First-principles data

compound  case  method  remark  result
a-SiO<sub>2</sub> with an OH site density of 4.1 sites/nm²  reaction O-H* + Ru(acac)2(CO)2 → O-Ru(acac)(CO)2* + Hacac (Ru(acac)2(CO)2 = bis(acetylacetonato)dicarbonylruthenium) at a full inhibitor layer of bis(dimethylamino)dimethylsilane (bound by SiMe2(NMe2)2 + H* → SiC4H12N* + C2H7N; 2.1 per nm²), supercell area of 1.45 nm²  ωB97M-V//r2SCAN+rVV10  not checked against measurements; one patch of a glass that a learned potential made; the slab has a lower form; the top may be a constrained point on the way into the layer  transition-state energy relative to the separated reactants 0.78 eV; change in transition-state energy due to the inhibitor (inhibited − uninhibited, most favorable site on each) 1.01 eV
clean copper (111) surface  reaction AlH3(NMe3) → AlH3* + NMe3* (AlH3(NMe3) = trihydrido(trimethylamine)aluminium) at a full inhibitor layer of aniline (bound by aniline → C6H6N* + ½ H2; 5.4 per nm²), supercell area of 1.48 nm²  r2SCAN+rVV10  not checked against measurements; a surface atom is drawn up, over an unknown barrier; an inhibitor lifts off the surface, over an unknown barrier; from a constrained structure, not a true saddle; includes a rearrangement of the surface; other bonds change too  transition-state energy relative to the separated reactants 2.29 eV; activation barrier from the adsorbed state 2.59 eV; change in transition-state energy due to the inhibitor (inhibited − uninhibited, most favorable site on each) 3.46 eV
clean molybdenum (110) surface  reaction MoF6 → MoF5* + F* at a full inhibitor layer of butylphosphonic acid (bound by BuPO3H2 → PC4H10O3* + ½ H2; 5.9 per nm²), supercell area of 1.54 nm²  rev-vdW-DF2//r2SCAN+rVV10  not checked against measurements; a structure isn't fully relaxed; from a constrained structure, not a true saddle; its electronic state is in doubt; the inhibitors move aside, over an unknown barrier  transition-state energy relative to the separated reactants 5.15 eV; change in transition-state energy due to the inhibitor (inhibited − uninhibited, most favorable site on each) 7.69 eV
Si-OH/Ge-H-terminated Si<sub>0.5</sub>Ge<sub>0.5</sub>(100), every dimer having OH on its Si and H on its Ge, on alternate sides of the row  reaction Ge-H* + MoCl5 → Ge-MoCl4* + HCl at a full inhibitor layer of (dimethylamino)trimethylsilane (bound by SiMe3(NMe2) + H* → SiC3H9* + C2H7N; 3.3 per nm²), supercell area of 1.22 nm²  r2SCAN+rVV10  not checked against measurements; an electron may have moved between the precursor and the surface; from a constrained structure, not a true saddle; one random arrangement of the alloy  transition-state energy relative to the separated reactants 3.26 eV; activation barrier from the adsorbed state 4.01 eV; change in transition-state energy due to the inhibitor (inhibited − uninhibited, most favorable site on each) 4.08 eV
β-Si<sub>3</sub>N<sub>4</sub>(0001) (surface groups per nm²: 6.0 Si-H, 6.0 NH)  reaction Si-H* + MoCl5 → Si-MoCl4* + HCl, supercell area of 1.50 nm²  rev-vdW-DF2//r2SCAN+rVV10  r2SCAN+rVV10 missed its lab check on barriers; an approximate top, which may be no true saddle  transition-state energy relative to the separated reactants 0.61 eV
clean tungsten (110) surface  reaction [C3H4F3S]* + MoCl5 → Cl* + [C3H4F3S]MoCl4* at a full inhibitor layer of CF3C2H4SH (bound by CF3C2H4SH → C3H4SF3* + ½ H2; 6.1 per nm²), less one molecule per cell,, supercell area of 1.48 nm²  r2SCAN+rVV10  not checked against measurements; the reference layer relaxed to a lower form; the top may be a constrained point on the way into the layer  transition-state energy relative to the separated reactants 0.20 eV
clean ruthenium (0001) surface  reaction Ru(EtCp)2 → C14H17Ru* + H* (by C-H scission; Ru(EtCp)2 = bis(ethylcyclopentadienyl)ruthenium) at a full inhibitor layer of p-toluidine (bound by toluidine → C7H8N* + ½ H2; 1.9 per nm²), less one molecule per cell,, supercell area of 1.57 nm²  optB88-vdW//r2SCAN+rVV10  not checked against measurements; a higher saddle may lie on the way  transition-state energy relative to the separated reactants -0.78 eV; activation barrier from the adsorbed state 1.15 eV; change in transition-state energy due to the inhibitor (inhibited − uninhibited, most favorable site on each) 0.90 eV
Si(100)-(2×1) surface with one NH<sub>2</sub> and one H per dimer and all NH<sub>2</sub> groups aligned on one side of the row  reaction [C4H9S]* + Ru(tmm)(CO)3 → [C4H9S]Ru(tmm)(CO)2* + CO (Ru(tmm)(CO)3 = tricarbonyl(trimethylenemethane)ruthenium) at a full inhibitor layer of butanethiol (bound by BuSH + NH2* → C4H9S* + NH3; 3.4 per nm²), supercell area of 1.18 nm²  rev-vdW-DF2//r2SCAN+rVV10  not checked against measurements; a spectator ligand has slipped on or left its metal; an unconfirmed saddle  transition-state energy relative to the separated reactants 1.73 eV; activation barrier from the adsorbed state 2.14 eV
hydroxylated monoclinic ZrO<sub>2</sub>(-111) with 4.5 bridging OH nm⁻²  reaction [C4H8O]H* + MoCl5 → [C4H8O]MoCl4* + HCl at a full inhibitor layer of butanal (bound by butanal + H* → C4H9O*; 3.0 per nm²), less one molecule per cell,, supercell area of 1.33 nm²  rev-vdW-DF2//r2SCAN+rVV10  not checked against measurements; other bonds change too  transition-state energy relative to the separated reactants -0.96 eV; activation barrier from the adsorbed state 0.36 eV; reaction energy from the separated reactants to the separated products -1.74 eV
bare TiN(100)  reaction [C4H9S]* + MoO2(acac)2 → acac* + [C4H9S]MoO2(acac) (MoO2(acac)2 = bis(acetylacetonato)dioxomolybdenum) at a full inhibitor layer of butanethiol (bound by BuSH → C4H9S* + ½ H2; 5.6 per nm²), less one molecule per cell,, 1.78 nm² cell  optB88-vdW//r2SCAN+rVV10  not checked against measurements; a higher saddle may lie on the way; a structure isn't fully relaxed; from a constrained structure, not a true saddle; the reference layer relaxed to a lower form  transition-state energy relative to the separated reactants 2.47 eV
wurtzite CoO(0001) with 5.7 bridging OH per nm² (a model of cobalt's native oxide)  reaction O-H* + HfCl4 → O-HfCl3* + HCl at a full inhibitor layer of (dimethylamino)trimethylsilane (bound by SiMe3(NMe2) + H* → SiC3H9* + C2H7N; 2.8 per nm²), 1.40 nm² cell  HSE06-D3(BJ)//r2SCAN+rVV10  not checked against measurements; from a constrained structure, not a true saddle; the inhibitors move aside, over an unknown barrier; the top may be a constrained point on the way into the layer  transition-state energy relative to the separated reactants 1.02 eV; change in transition-state energy due to the inhibitor (inhibited − uninhibited, most favorable site on each) 3.73 eV
a-HfO<sub>2</sub> with an OH site density of 6.7 sites/nm²  reaction O-H* + LaCp3 → O-La(C5H5)2* + CpH (LaCp3 = tris(cyclopentadienyl)lanthanum) at a full inhibitor layer of (dimethylamino)trimethylsilane (bound by SiMe3(NMe2) + H* → SiC3H9* + C2H7N; 2.5 per nm²), supercell area of 1.19 nm²  ωB97M-V//r2SCAN+rVV10  not checked against measurements; one patch of a glass that a learned potential made  transition-state energy relative to the separated reactants 0.89 eV; activation barrier from the adsorbed state 2.19 eV; change in transition-state energy due to the inhibitor (inhibited − uninhibited, most favorable site on each) 2.01 eV; reaction energy to the adsorbed products, relative to the separated reactants 0.21 eV; reaction energy from the separated reactants to the separated products -0.41 eV
non-crystalline Al<sub>2</sub>O<sub>3</sub> with an areal fluorine density of 7.2 atoms nm⁻²  reaction [C5H15NSi]* + HfCl4 → [C5H15NSi]·HfCl4 at a full inhibitor layer of (dimethylamino)trimethylsilane (bound by SiMe3(NMe2) → SiMe3(NMe2)*; 0.9 per nm²), supercell area of 1.11 nm²  r2SCAN+rVV10  not checked against measurements; one patch of a glass that a learned potential made; the slab has a lower form  transition-state energy relative to the separated reactants 1.15 eV; activation barrier from the adsorbed state 2.58 eV; reaction energy to the adsorbed products, relative to the separated reactants 0.24 eV; reaction energy from the separated reactants to the separated products 1.09 eV
disordered RuO<sub>2</sub> adlayer on Ru(0001) with surface OH coverage of 3.8 per nm² (model of native RuOx on Ru)  reaction [C4H10O3P]H* + Ru(EtCp)2 → [C4H10O3P]Ru(EtCp)* + EtCpH (Ru(EtCp)2 = bis(ethylcyclopentadienyl)ruthenium) at a full inhibitor layer of butylphosphonic acid (bound by BuPO3H2 + OH* → PC4H10O3* + H2O; 3.8 per nm²), supercell area of 1.57 nm²  optB88-vdW//r2SCAN+rVV10  not checked against measurements; a spectator ligand has slipped on or left its metal; from a constrained structure, not a true saddle; its electronic state is in doubt; one patch of a glass that a learned potential made  transition-state energy relative to the separated reactants 1.69 eV; activation barrier from the adsorbed state 2.82 eV
bare Co(0001)  reaction Ru(tmm)(CO)3 → C7H5O3Ru* + H* (by C-H scission; Ru(tmm)(CO)3 = tricarbonyl(trimethylenemethane)ruthenium) at a full inhibitor layer of butylphosphonic acid (bound by BuPO3H2 → PC4H10O3* + ½ H2; 5.4 per nm²), less one molecule per cell,, 1.47 nm² cell  rev-vdW-DF2//r2SCAN+rVV10  not checked against measurements; an unconfirmed saddle; the inhibitors move aside, over an unknown barrier; the top may be a constrained point on the way into the layer  transition-state energy relative to the separated reactants 1.97 eV; activation barrier from the adsorbed state 2.56 eV; change in transition-state energy due to the inhibitor (inhibited − uninhibited, most favorable site on each) 4.16 eV